Compound & Case & Theory & Remark & Result \\
\hline
the gas-phase reaction HfCp2Cl2 → HfCp2Cl + Cl & - & a collision-limit estimate on CCSD(T)//PBE0-D3(BJ) & not checked against measurements & log10 of an upper bound on the high-pressure rate constant in s⁻¹ (200 °C) -32.5; log10 of an upper bound on the high-pressure rate constant in s⁻¹ (300 °C) -23.9; log10 of an upper bound on the high-pressure rate constant in s⁻¹ (400 °C) -17.8 \\
amorphous In-Ga oxide (In:Ga = 1:1) & O atom (bonded to 1 In and 2 Ga; 3.70 Å from the defect) at an O vacancy holding one H (charge +1; as H on metal; the missing O was bonded to 2 In and 1 Ga; nearest metals In at 1.8 Å, In at 2.0 Å, Ga at 2.8 Å, In at 3.6 Å and Ga at 3.7 Å) & HSE06 on r2SCAN geometries & such values missed their lab check; a learned potential made the glass; includes a lasting rearrangement of the glass & quadrupole coupling C_Q of ¹⁷O 4.92 MHz \\
wurtzite-type AlN with La substituting 16.7% of the cations in c-axis-oriented columns & σ = 0, Al₄₀La₈N₄₈ supercell & HSE06 & this method missed its lab check & computed band gap (counting any defect levels) 3.74 eV \\
c-BN & Si_N, defect charge +2, spin moment 3 μ_B, concentration 1·10²⁰ cm⁻³, neglecting scattering by free electrons and holes & r2SCAN + T-matrix and Boltzmann transport & this method missed its lab check on dopants that give free carriers; the defect's scattering is probably a little low; leaves out scattering by the defect's spin or reorientation & mean phonon-defect scattering rate from the force-constant change alone (3 THz) 0.11 ns⁻¹; mean phonon-defect scattering rate from the force-constant change alone (4 THz) 0.35 ns⁻¹; mean phonon-defect scattering rate from the force-constant change alone (6 THz) 1.9 ns⁻¹; mean phonon-defect scattering rate from the force-constant change alone (8 THz) 6.6 ns⁻¹; mean phonon-defect scattering rate from the force-constant change alone (12 THz) 140 ns⁻¹; mean phonon-defect scattering rate from the force-constant change alone (16 THz) 160 ns⁻¹ \\